| Crystal | Symmetry | Case | Theory | Remark | Result |
|---|---|---|---|---|---|
| zinc-blende carborundum | - | Mn interstitial defect (Mn_i), q = +1, defect density 1×10²⁰ cm⁻³, without phonon-carrier scattering | r2SCAN + T-matrix and Boltzmann transport | this method missed its lab check on dopants that give free carriers; the defect's scattering is probably a little low; may not be converged in the phonon mesh | lattice thermal conductivity at 300 K (with only the defect's force-constant change, as if it had no mass) 340 W/(m K) |
| IGZO (ZnInGaO4) | R3m, No. 160 | substitutional Ag on the Ga site (AgGa), ordered supercell, charge state 0, isotropic average | PBEsol (partly with r2SCAN force constants) + T-matrix and Boltzmann transport | the same calculation in r2SCAN missed its lab check; the real, disordered material conducts heat much less well | lattice thermal conductivity at 300 K (1e17 defects/cm³) 22.7 W/(m K); lattice thermal conductivity at 300 K (1e18 defects/cm³) 22.6 W/(m K); lattice thermal conductivity at 300 K (1e19 defects/cm³) 21.9 W/(m K); lattice thermal conductivity at 300 K (1e20 defects/cm³) 18.4 W/(m K); lattice thermal conductivity at 300 K (1e21 defects/cm³) 11.4 W/(m K) |
| β-gallium sesquioxide | C2/m, No. 12 | substitutional Nb on the Ga site (NbGa), six-fold coordinated Ga site, charge +1, 1 unpaired spin, without free-carrier scattering, 1e20 cm⁻³, directional average | PBEsol (partly with r2SCAN force constants) + T-matrix and Boltzmann transport | the same calculation in r2SCAN missed its lab check on dopants that give free carriers; the defect's scattering is probably a little low; leaves out scattering by the defect's spin or reorientation | lattice thermal conductivity at 300 K (with only the defect's force-constant change) 15.8 W/(m K) |